Q: What does DFT-LDA give for TiZnBi (I4/mmm) (remark: doubtful: it includes the strain energy of another functional's geometry)?
A: The enthalpy of formation is -0.15 eV atom⁻¹.

Q: What does SevenNet-l3i5 (machine-learned potential) give for Y₈Ni₄AlGa₃ (I4/mmm)?
A: The enthalpy of formation is -0.49 eV atom⁻¹.

Q: What does MS0 give for LaNiAl₄Ge₂ (R3̄m) (remark: doubtful: it includes the strain energy of another functional's geometry)?
A: The enthalpy of formation is -0.53 eV atom⁻¹.

Q: What does r2SCAN meta-GGA give for Sr₂Si₂S₃O₃ (Fmmm)?
A: The enthalpy of formation is -1.75 eV atom⁻¹.

Q: What does r2SCAN meta-GGA give for Fr4NaLi3Te4 (I-42m)?
A: The enthalpy of formation is -1.21 eV atom⁻¹.

Q: What does DFT-LDA give for Ca4Sb2N (I4/mmm) (remark: doubtful: it includes the strain energy of another functional's geometry)?
A: The enthalpy of formation is -1.15 eV atom⁻¹.

Task: estimate the HSE06 hybrid DFT result for Ca₃Ag₃AsSb₂ (P6̄2m) (remark: doubtful: it includes the strain energy of another functional's geometry).
Answer: enthalpy of formation -0.80 eV atom⁻¹

Q: What does r2SCAN meta-GGA give for Sb₂Te₂SeS (P1̄) (remark: doubtful: this method may have relaxed the cell to another structure than the given one)?
A: The enthalpy of formation is -0.16 eV atom⁻¹.

Task: estimate the r2SCAN meta-GGA result for CsKI₂O₆ (Pm) (remark: doubtful: two programs disagree under PBEsol).
Answer: enthalpy of formation -1.11 eV atom⁻¹

Task: estimate the HSE06 hybrid DFT result for Cd4STe3 (P-43m).
Answer: enthalpy of formation -0.60 eV atom⁻¹

Q: What does HSE06+D3(BJ) give for AlGaTe2 (Cm)?
A: The enthalpy of formation is -0.40 eV atom⁻¹.

Q: What does DFT-LDA give for CaFAt (P4/nmm) (remark: doubtful: it includes the strain energy of another functional's geometry)?
A: The enthalpy of formation is -2.92 eV atom⁻¹.